Calculated properties

When Rb2As3 [Fmmm] is calculated with HSE06 with spin-orbit coupling, the difference between the direct and fundamental band gaps (HSE06+SOC) is 0.00 eV and the HSE06 band gap reduction due to spin-orbit coupling is 0.01 eV. When WMg2BaN4 [I-42m] is calculated with r2SCAN, the volume per atom is 14.8 Å3/atom. We ran r2SCAN on Th7CeO16 [Fm-3m] (temperature: 300) and found that its c-axis phonon thermal conductivity κph at room temperature (Boltzmann transport equation, r²SCAN meta-GGA) is 10.40 W/m·K. We ran r2SCAN+rVV10 on Hg2GeS2 [P-4m2] (remark: with spin-orbit coupling) and found that its E_hull (compound itself excluded from the hull) is 88 meV per atom. We ran PBEsol on GaTi2N MAX phase and found that its bulk modulus B is 172 GPa. Experiment gives it a bulk modulus of 189 GPa (anvil cell compression). We ran Boltzmann equation in PET-MAD, on a structure that the potential relaxed and DFT didn't, with Ba's mass set to 87.6 on KBaGeNbO6 [F-43m] (temperature: 300, mass of: Ba, mass: 87.6) and found that its κC/(κP + κC) at room temperature (MLIP-based phonon BTE, mass substitution on one element) is 7.00 %, its 4ph share of the total scattering rate of heat-carrying phonons at room temperature (phonon BTE with an ML potential, mass substitution on one element) is 4.0 %, its phonon MFP at 50% κL accumulation at room temperature from the MLIP-based BTE with the atomic mass of one element modified is 16.4 nm, its phonon BTE thermal conductivity in the a direction at room temperature from an ML potential with a modified mass for one atomic species is 10.01 W/m·K, its b-axis lattice thermal conductivity κ_lat at room temperature with mass substitution on one element (machine-learned interatomic potential, phonon BTE) is 10.01 W/m·K and its MLIP-based κph parallel to c at room temperature from the Peierls–Boltzmann equation, with one element assigned a different atomic mass is 10.01 W/m·K. We ran strained cells' levels (r2SCAN, without spin-orbit coupling) on AlGeO2N [Cc] (temperature: 300, bands: hse06, carriers: electrons, doping: 19) and found that its electron deformation potential is 6.8 eV. We ran r2SCAN on X1-lanthanum oxyorthosilicate and found that its G-modulus is 45 GPa and its modulus of elasticity in tension is 117 GPa. We ran r2SCAN+rVV10 on Sc6CrS8 [I4/mmm] and found that its volume per atom is 18.4 Å3/atom. When Dy8CP6 [Fm-3m] is calculated with r2SCAN, at 300 K with vibrations, the phonon-corrected volume V at room temperature from the r2SCAN meta-GGA is 23.59 Å3/atom. We ran r2SCAN on the (0001) Ga3Tb surface [P63/mmc] and found that its surface energy per unit area is 1.19 J m⁻². When KGaTe2 [I4/mcm] is calculated with r2SCAN+rVV10 with the gap of HSE06, with independent particles, the Im(ñ) of the film at 248 nm is 1.32 and the real part of the film's complex refractive index at 248 nm is 2.90.